Computed values

Cs3KS2 (space group P-4m2), O substituting for S, 1 in 8
functional: r2SCAN+D4
ΔE_sub: 0.65 eV

In2Bi2Te5 (space group P-3m1), Sn substituting for In, 1 in 8
functional: DFT (LDA)
remark: doubtful: it includes the strain energy of another functional's geometry
ΔE_sub: 0.09 eV

ordered Ge₀.₁₂₅Si₀.₈₇₅ (space group R3m), Si-site Al (Al_Si) (site 12 of 14), 1 out of 42
functional: MACE-MPA-0 (machine-learned potential)
ΔE_sub: 0.39 eV

CrB-type SrGe (space group Cmcm), Sr-site Ba (Ba_Sr), 1 out of 16
functional: DFT-PBEsol
ΔE_sub: 0.10 eV

HfZr5P6 (space group C2/m), W substituting for Zr (site 3 of 3), 1 in 15
functional: vdW-DF2
remark: doubtful: it includes the strain energy of another functional's geometry
ΔE_sub: 3.55 eV

Sn₂GeSi₃N₈ (space group Cm), N-site C (C_N) (site 1 of 6), 1 out of 16
functional: MACE-MPA-0 (machine-learned potential)
ΔE_sub: 2.11 eV

alpha-AgGaO₂, Ga-site Zr (Zr_Ga), 1 out of 7
functional: PET-OMat-S+D3(BJ) (machine-learned potential)
ΔE_sub: -3.36 eV

chalcopyrite ZnSnAs₂ (space group I4̄2d), Zn-site Co (Co_Zn), 1 out of 10
functional: r2SCAN+rVV10
remark: doubtful: it includes the strain energy of another functional's geometry
ΔE_sub: 0.93 eV

HfZrC (space group P3m1), C-site O (O_C), 1 out of 9
functional: DFT-r2SCAN
ΔE_sub: -3.39 eV

BiO₂ (space group Pnna), Bi-site As (As_Bi) (site 1 of 2), 1 out of 16
functional: SCAN+rVV10
remark: doubtful: it includes the strain energy of another functional's geometry
ΔE_sub: 0.24 eV

beta-WSi₂, Si-site C (C_Si), 1 out of 18
functional: DFT-HSE06
remark: doubtful: it includes the strain energy of another functional's geometry
ΔE_sub: 4.07 eV

Cu₂B₂S₃Se (space group C2), S-site P (P_S) (site 2 of 2), 1 out of 12
functional: DFT-r2SCAN
ΔE_sub: 1.03 eV

In2Ga2BAs5 (space group I-4m2), P substituting for As (next to 4 Ga), 1 in 25
functional: DFT-r2SCAN
ΔE_sub: -0.12 eV

5H-CaAlSi (space group P-6m2), Sn substituting for Si (site 3 of 3), 1 in 20
functional: DFT-r2SCAN
ΔE_sub: 0.23 eV

Mg₄Pt₂Ag (space group R3̄m), Ag-site Cu (Cu_Ag), 1 out of 4
functional: DFT-r2SCAN
ΔE_sub: 0.27 eV

GeBi₂Te₄ (space group R3̄m), Ge-site Sc (Sc_Ge), 1 out of 4
functional: DFT-r2SCAN
remark: doubtful: it includes the strain energy of another functional's geometry
ΔE_sub: -2.61 eV

Cd4GeSe6 (space group Cc), Li substituting for Cd (site 2 of 4), 1 in 16
functional: r2SCAN+D3(BJ)
remark: doubtful: it includes the strain energy of another functional's geometry
ΔE_sub: 0.12 eV

YZrN₂ (space group R3̄m), Zr-site Ti (Ti_Zr), 1 out of 7
functional: WC
remark: doubtful: it includes the strain energy of another functional's geometry
ΔE_sub: 0.71 eV

YScInN₃ (space group P2/m), N-site P (P_N) (next to 3 In, 1 Sc and 2 Y), 1 out of 12
functional: MACE-MPA-0 (machine-learned potential)
ΔE_sub: 1.04 eV

A15 Ta₃Sn, Sn-site Cr (Cr_Sn), 1 out of 8
functional: DFT-HSE06
ΔE_sub: 1.89 eV

zinc-blende SiGe (space group F-43m), Nb substituting for Si, 1 in 27
functional: DFT-HSE06
remark: doubtful: it includes the strain energy of another functional's geometry
ΔE_sub: 2.91 eV

InAl₅N₄P₂ (space group Cm), Al-site Ge (Ge_Al) (site 3 of 5), 1 out of 15
functional: BEEF-vdW
remark: doubtful: it includes the strain energy of another functional's geometry
ΔE_sub: 2.07 eV

LiLa₂CuO₂S₂ (space group P4̄m2), Cu-site Mg (Mg_Cu), 1 out of 4
functional: AM05
remark: doubtful: it includes the strain energy of another functional's geometry
ΔE_sub: 0.43 eV

CsPbAs (space group Cm), Cs-site K (K_Cs), 1 out of 12
functional: DFT-r2SCAN
ΔE_sub: 0.10 eV

ordered Mg₀.₂₅Zn₀.₇₅Cu (space group P4/mmm), Zn-site Ga (Ga_Zn) (site 3 of 3), 1 out of 12
functional: vdW-DF-cx
remark: doubtful: it includes the strain energy of another functional's geometry
ΔE_sub: -0.01 eV

beta-Ti₃Au, Ti-site Mn (Mn_Ti), 1 out of 24
functional: SOGGA
remark: doubtful: it includes the strain energy of another functional's geometry
ΔE_sub: 0.55 eV

Cr3Ge (space group Pm-3n), Mn substituting for Ge, 1 in 8
functional: DFT-r2SCAN
ΔE_sub: 1.00 eV

Co₅Sn₇ (space group I4mm), Co-site Ru (Ru_Co) (9-fold site), 1 out of 15
functional: DFT-PBEsol
ΔE_sub: 0.18 eV

Ag2O3 (space group Fdd2), Sc substituting for Ag, 1 in 12
functional: DFT-r2SCAN
ΔE_sub: -8.81 eV

ScHfN₂ (space group P6₃/mmc), N-site O (O_N), 1 out of 16
functional: DFT-PBEsol
ΔE_sub: -1.71 eV

A15 V₃Ni, vanadium-site Nb (Nb_V), 1 out of 24
functional: DFT-PBEsol
ΔE_sub: 0.39 eV

SrIr₂B₂ (space group Fddd), B-site Ga (Ga_B), 1 out of 12
functional: rev-vdW-DF2
remark: doubtful: it includes the strain energy of another functional's geometry
ΔE_sub: 0.89 eV